First-principles data

compound, space group, case, theory, result
AgCoPO4, P-1, "(011) surface, ending in 2 O over AgCoP", r²SCAN+U, moment within spheres of topmost atoms (Co) 2.55 μB
Ag2ZnFeF7 weberite(010) surface, -, "terminated by half a plane of F, with half a plane of AgZn, half a plane of F and 2 F beneath", r²SCAN+U, moment within spheres of topmost atoms (Fe) 4.04 μB
NiPt2(103) surface, I4/mmm, "NiPt2-terminated, with NiPt2 beneath", r2SCAN, moment within spheres of topmost atoms (Pt) 0.22 μB; moment within spheres of topmost atoms (Ni) 1.20 μB
D019 Fe3Ga(0001) surface, -, "Fe3Ga-terminated, with Fe3Ga beneath", r2SCAN, moment within spheres of topmost atoms (Fe) 2.87 μB